amorphous Zn69Zr19Hf12 oxide was studied in r2SCAN (remark: a learned potential made the glass), where its zero-frequency dielectric constant equals 16.3.
Within r2SCAN, a-ZrO$_2$-Al$_2$O$_3$-HfO$_2$ (molar ratio 46.2:18.3:35.5) (remark: a learned potential made the glass) is found to have a zero-frequency dielectric constant of 17.8.
a-Al$_2$O$_3$-La$_2$O$_3$-HfO$_2$-TiO$_2$ (molar ratio 28.1:28.1:34.4:9.4) was studied in r2SCAN (remark: a learned potential made the glass), where its zero-frequency dielectric constant equals 17.3.
a-B$_2$O$_3$-MgO (molar ratio 50.4:49.6) was studied in r2SCAN with HSE06's shift (remark: a learned potential made the glass), where its calculated Tauc gap energy E$_T$ equals 6.94 eV and its index of refraction at 633 nm equals 1.562.
a-In$_2$O$_3$-Ga$_2$O$_3$-ZnO-SnO$_2$ (molar ratio 41.1:14:23.3:21.7) was studied in r2SCAN with HSE06's shift (remark: a learned potential made the glass), where its index of refraction at 633 nm equals 2.080.
a-SiO$_2$-Ta$_2$O$_5$ (molar ratio 85.7:14.3) was studied in a learned potential, where its mass density equals 3.423 g/cm³, its atomic density equals 64.23 atoms/nm³ and its average cation coordination number equals 4.294.
a-Al$_{0.56}$Hf$_{0.22}$Zr$_{0.22}$O$_{1.45}$N$_{0.18}$ was studied in r2SCAN with HSE06's shift (remark: a learned potential made the glass), where its calculated Tauc gap energy E$_T$ equals 4.53 eV and its index of refraction at 633 nm equals 1.982.
amorphous Sn64Zn31In5 oxide was studied in r2SCAN+rVV10 (remark: a learned potential made the glass), where its mass density equals 6.393 g/cm³, its modulus of elasticity equals 121 GPa, its average cation coordination number equals 5.43, its average bond length equals 2.059 Å and its E$_{form}$ equals -1.71 eV per atom.
amorphous In90Si10 oxide was studied in r2SCAN with HSE06's shift (remark: a learned potential made the glass), where its index of refraction at 633 nm equals 2.081.
Within r2SCAN with HSE06's shift, amorphous Ta73Zr22Al5 oxide (remark: a learned potential made the glass) is found to have a calculated Tauc gap energy E$_T$ of 4.69 eV and an index of refraction at 633 nm of 2.135.
Within r2SCAN+rVV10, a-Al$_{0.51}$Si$_{0.28}$Zr$_{0.14}$Hf$_{0.07}$O$_{0.97}$N$_{0.52}$ (remark: a learned potential made the glass) is found to have a mass density of 4.002 g/cm³, a modulus of elasticity of 159 GPa, an average cation coordination number of 4.58, an average bond length of 1.883 Å and an E$_{form}$ of -2.53 eV per atom.
a-Zn$_{0.64}$Sn$_{0.31}$In$_{0.05}$O$_{1.335}$ was studied in r2SCAN with HSE06's shift (remark: a learned potential made the glass), where its index of refraction at 633 nm equals 2.087.